DFT results

CuLi₂AsS₄ (Pc) by DFT-r2SCAN -> ⟨dNN⟩ (As site, 4-fold coordination) 2.196 Å
Ga3AlAs4 (Cm) by DFT-r2SCAN -> ⟨dNN⟩ (As site, 4-fold coordination) 2.456 Å
AlGa₄In₃As₈ (Pm) by DFT-r2SCAN -> ⟨dNN⟩ (As site, 4-fold coordination) 2.530 Å
AsNO (Cc) by DFT-HSE06 -> ⟨dNN⟩ (As site, 4-fold coordination) 1.740 Å
IrAsO₄ (C2/c) by DFT-r2SCAN -> ⟨dNN⟩ (As site, 4-fold coordination) 1.942 Å
Sn₂As₃O₁₀ (Cm) by DFT-r2SCAN -> ⟨dNN⟩ (As site, 4-fold coordination) 1.713 Å
AlGa₂As₃ (Cm) by DFT-r2SCAN -> ⟨dNN⟩ (As site, 4-fold coordination) 2.456 Å
Al₂Ga₃N₄As (Cm) by DFT-PBEsol -> ⟨dNN⟩ (As site, 4-fold coordination) 2.335 Å